PaTaO5 (C2/c) / r2SCAN / density 8.23 g/cm³ / energy above competing phases -9 meV/atom / cohesive energy 7.57 eV/atom
Pd7Se2 (P21/c) / r2SCAN+rVV10 / density 10.70 g/cm³ / energy above competing phases 13 meV/atom / cohesive energy 4.24 eV/atom / states at Fermi level 0.46 per eV per atom
KBa4O5 (Immm) / PBEsol / density 5.49 g/cm³ / energy above competing phases 45 meV/atom / states at Fermi level 0.83 per eV per atom
Ag2HgSiS4 (I-42m) / r2SCAN / density 5.30 g/cm³ / energy above competing phases 10 meV/atom
WOsB2 (Amm2) / r2SCAN / density 16.19 g/cm³ / energy above competing phases 270 meV/atom / cohesive energy 7.17 eV/atom / states at Fermi level 0.49 per eV per atom
Ho2SBr2 (R-3m) / rev-vdW-DF2 / density 6.81 g/cm³ / energy above competing phases -61 meV/atom / states at Fermi level 0.30 per eV per atom
Ti4SnSi3 (P21/m) / r2SCAN / density 5.07 g/cm³ / energy above competing phases 138 meV/atom / cohesive energy 5.08 eV/atom / states at Fermi level 0.30 per eV per atom
MnCoGa (P-3m1), no spin / r2SCAN / density 9.03 g/cm³ / cohesive energy 3.35 eV/atom / states at Fermi level 2.163 per eV per atom
MnNi6As (Fm-3m) / r2SCAN / density 8.92 g/cm³ / energy above competing phases 53 meV/atom / cohesive energy 4.40 eV/atom / states at Fermi level 0.56 per eV per atom
Ca3Al2GeAs (Imm2) / r2SCAN / density 3.13 g/cm³ / energy above competing phases 119 meV/atom / cohesive energy 3.58 eV/atom / states at Fermi level 0.52 per eV per atom
NpRu6Al5 (Cmmm) / r2SCAN / density 9.57 g/cm³ / energy above competing phases -15 meV/atom / cohesive energy 5.67 eV/atom / states at Fermi level 0.48 per eV per atom
MoO(PO4) (Cc) / r2SCAN+U / density 3.96 g/cm³ / energy above competing phases 6 meV/atom; vs experiment: MoO(PO4) (P4/n): density = 4.06 g/cm³ (single crystal, directly measured density)
Mg2Ni3Sn2 (R3m) / r2SCAN+rVV10 / density 6.94 g/cm³ / energy above competing phases -26 meV/atom / cohesive energy 3.90 eV/atom / states at Fermi level 0.49 per eV per atom
Mg2Cd3Se5 (Cmc21) / r2SCAN+rVV10 / density 4.73 g/cm³ / energy above competing phases 10 meV/atom / cohesive energy 3.13 eV/atom
Ca3TeO6 (R-3) / r2SCAN / density 4.06 g/cm³ / energy above competing phases -75 meV/atom / cohesive energy 5.18 eV/atom
Sr2NbN3 (C2/c) / r2SCAN+rVV10 / density 4.91 g/cm³ / energy above competing phases -189 meV/atom / cohesive energy 5.52 eV/atom
Ti4ZnN2 (P63/mmc) / r2SCAN / density 5.30 g/cm³ / energy above competing phases 52 meV/atom / cohesive energy 5.49 eV/atom / states at Fermi level 0.45 per eV per atom
ZnIn2SnP4 (I-4) / r2SCAN / density 4.62 g/cm³ / energy above competing phases 3 meV/atom / cohesive energy 3.21 eV/atom
SrCaMgAs2 (Cmc21) / r2SCAN+rVV10 / density 3.81 g/cm³ / energy above competing phases -23 meV/atom / cohesive energy 3.72 eV/atom
Hg2BeTe3 (Cc) / r2SCAN / density 7.21 g/cm³ / energy above competing phases 23 meV/atom / cohesive energy 2.19 eV/atom
Mn7Fe (Fm-3m) / r2SCAN / density 6.79 g/cm³ / energy above competing phases 59 meV/atom / cohesive energy 3.35 eV/atom / states at Fermi level 0.68 per eV per atom
La6Rh2Ag (P-31m) / r2SCAN / density 5.97 g/cm³ / energy above competing phases 108 meV/atom / cohesive energy 4.52 eV/atom / states at Fermi level 1.04 per eV per atom
Ba2Hg (I4/mmm) / vdW-DF3-opt2 / density 6.09 g/cm³ / energy above competing phases -8 meV/atom / states at Fermi level 1.07 per eV per atom
kravtsovite (PdAg2S) / HSE06 / density 8.37 g/cm³ / energy above competing phases 27 meV/atom